1. tetragonal Hf1 Nb1 Zn6 (P4/mmm, #123): GGA-PBEsol (remark: without LO-TO splitting) highest zone-center phonon frequency 232 cm-1